one Cd adatom on free-standing monolayer h-BN carrying a single Stone-Wales defect, at the transition state for passing through by r²SCAN+rVV10 (remark: the atom heals the defect) → height relative to the layer mid-plane (negative below) 0.36 Å, QTAIM charge of Cd 1.07 e, Hirshfeld moment on Cd 0.00 μB, N↑ − N↓ 0.0 μB, nearest-neighbor Cd–N distance 2.01 Å, nearest-neighbor Cd–B distance 2.31 Å
one Cs atom on free-standing monolayer 1T-TiS2 with one S vacancy in the upper face, where it lands from above by r²SCAN+rVV10 (remark: this method missed its lab check) → height relative to the layer mid-plane (negative below) 3.21 Å
single Pb atom on freestanding monolayer 1H-WS2 with an O_S substitutional defect in the upper face, where it lands from above by r²SCAN+rVV10 (remark: this method missed its lab check) → height relative to the layer mid-plane (negative below) 3.53 Å
individual Ca atom on a free-standing 1H-MoSe2 membrane with a defect cut from its upper face by removing one Mo and three Se atoms bonded to it, at the transition state for passing through by r²SCAN+rVV10 (remark: the saddle is unconfirmed) → height relative to the layer mid-plane (negative below) -0.48 Å, QTAIM charge of Ca 1.39 e, Hirshfeld moment on Ca 0.00 μB, N↑ − N↓ 0.0 μB, nearest-neighbor Ca–Se distance 2.73 Å, nearest-neighbor Ca–Mo distance 3.19 Å